First-principles data

Within DFT (r2SCAN), trigonal In3Ga4BSb8 (P3m1, No. 156) (-1.2% uniaxial strain along [11-20]) is found to have a mean strain normal to the load axis of 0.281 %.

tetragonal SrZnTi2N4 (P4mm, No. 99) was studied in DFT (r2SCAN), where its effective mass of electrons equals 0.45 m₀.

Nb2Ru3Sn2 (R3m) was studied in hybrid DFT (HSE06), where its V/N equals 17.2 Å³ per atom.

orthorhombic ordered Ga0.25Al0.75Sb0.25P0.25As0.5 (Imm2, No. 44) (Imm2 order with 50% unlike pairs) was studied in BEEF-vdW (remark: doubtful: it includes the strain energy of another functional's geometry), where its ΔE vs. Amm2 order equals 15.17 meV per atom.

Within GAM, tetragonal Sc2FeSn4Ge2 (I4/mmm, No. 139) (remark: doubtful) is found to have a DOS near E_F (about ±0.2 eV) of 0.427 states/eV per atom.

Within DFT (r2SCAN), tetragonal LiZrCoPb (P4222, No. 93) is found to have a magnetization M of 0.22 Bohr magnetons per atom.

Within r2SCAN+SOC, hexagonal CaIrO3 (P6322, No. 182) (+0.5% biaxial strain in the (0001) plane) is found to have a DOS near E_F (about ±0.2 eV) of 0.346 states/eV per atom, an E(ε) − E(0) of 0.385 meV per atom and an average of the two in-plane principal stresses (tension taken as positive) of 0.891 GPa.

monoclinic VH4 (C2/c, No. 15) (on the lattice of SnH4) was studied in rev-vdW-DF2, where its average nearest-neighbor distance ⟨d_NN⟩ equals 1.661 Å and its V-site bond length averaged over the 4 nearest neighbours equals 1.661 Å.

Within MACE-MPA-0 (machine-learned potential), tetragonal SnSi4CGe4 (I-4m2, No. 119) (+6.75% shear strain between [110] and [001]) is found to have an E(ε) − E(0) of 8.026 meV per atom and a σ_shear of 1.955 GPa.

tetragonal Sr2B2SiO7 (P-421m, No. 113) was studied in DFT (r2SCAN), where its formation enthalpy equals -3.05 eV per atom.

cubic TaIrCu4 (F-43m, No. 216) was studied in hybrid DFT (HSE06), where its formation enthalpy equals -0.14 eV per atom.

monoclinic ordered Pt3Te0.5Se3.5 (Cm, No. 8) was studied in DFT (r2SCAN), where its DOS near E_F (about ±0.4 eV) equals 0.320 states/eV per atom.

Within DFT-PBEsol, hexagonal Nb2Mn3Pt (P63/mmc, No. 194) is found to have a lowest ω_opt(Γ) (< 0 if imaginary) of 71.55 cm-1.

Within DFT (r2SCAN), a freestanding sheet of GeSeTe (-1% biaxial strain in its plane) is found to have a DOS near E_F (about ±0.2 eV) of 0.449 states/eV per atom, an E(ε) − E(0) of 2.453 meV per atom and a mean in-plane stress (σ_xx + σ_yy)/2 (negative in compression) of -0.935 N/m.

tetragonal BaCeCo2O6 (P4/mmm, No. 123) was studied in optPBE-vdW (remark: doubtful), where its magnetization M equals 0.16 Bohr magnetons per atom.

Within DFT (r2SCAN), rhombohedral ScTi2FeO6 (R3, No. 146) is found to have a formation enthalpy of -3.04 eV per atom.

orthorhombic CsScSe2 (Immm, No. 71) (at 8 GPa) was studied in TPSSh, where its calculated minimum direct band gap equals 1.889 eV and its median optical excitation energy equals 6.022 eV.

Within hybrid DFT (HSE06), Al4As3N (Pm-3m) (on the lattice of Ga4As3N) is found to have a calculated band gap of 0.00 eV.

Within evGW0@r2SCAN, AuBr3 (P21/c) is found to have a calculated band gap of 2.05 eV.

monoclinic ordered GaSbSe1.5Te1.5 (P2/m, No. 10) was studied in vdW-DF3-opt1, where its V/N equals 26.7 Å³ per atom.

Within optB88-vdW, rhombohedral Fe4NiGa2 (R-3m, No. 166) (+0.75% biaxial strain in the (0001) plane) is found to have a magnetization M of 1.18 Bohr magnetons per atom.

trigonal CsCdCoH6 (P312, No. 149) (at 3 GPa) was studied in hybrid DFT (HSE06) (remark: doubtful), where its effective mass of electrons equals 1.03 m₀.

Cu2HgSnTe4 (I-42m) (+3% biaxial strain in the (100) plane) was studied in DFT (r2SCAN), where its E(ε) − E(0) equals 8.839 meV per atom and its average of the two in-plane principal stresses (tension taken as positive) equals 1.551 GPa.

Within bond-order (force field), trigonal ordered CdSe0.5Te0.5 (P3m1, No. 156) (+3% biaxial strain in the (11-20) plane, other dimensions held) is found to have an E(ε) − E(0) of 16.48 meV per atom and an average of the two in-plane principal stresses (tension taken as positive) of 2.679 GPa.

monoclinic CrCu5 (Cm, No. 8) was studied in DFT (r2SCAN), where its DOS near E_F (about ±0.4 eV) equals 0.355 states/eV per atom and its maximum atom-resolved spin moment equals 3.406 Bohr magnetons.

Cd2MgSe3 (Immm) was studied in hybrid DFT (HSE06), where its calculated minimum direct band gap equals 0.804 eV.

Within hybrid DFT (HSE06), tetragonal Hf3Cr2C2N3 (I4mm, No. 107) is found to have a magnetization M of 0.57 Bohr magnetons per atom.

SrHfSe3 (I4/mcm) was studied in DFT-PBEsol (remark: doubtful), where its one-third of the trace of the high-frequency dielectric tensor equals 12.14 and its mean long-wavelength refractive index equals 3.485.

Within DFT-PBEsol, monoclinic Fe2Co3Ga (C2/m, No. 12) is found to have a magnetization M of 1.58 Bohr magnetons per atom.

monoclinic Li9Zn2 (C2/m, No. 12) was studied in DFT (r2SCAN), where its DOS near E_F (about ±0.4 eV) equals 0.375 states/eV per atom.

monoclinic In4SiO8 (C2/m, No. 12) (at 4 GPa) was studied in WC, where its calculated minimum direct band gap equals 1.139 eV.

Within PET-OMAD-S (machine-learned potential), tetragonal Zr2MoSi2 (P4/mbm, No. 127) (+1.8% shear strain between [110] and [001]) is found to have an E(ε) − E(0) of 1.921 meV per atom and a σ_shear of 2.071 GPa.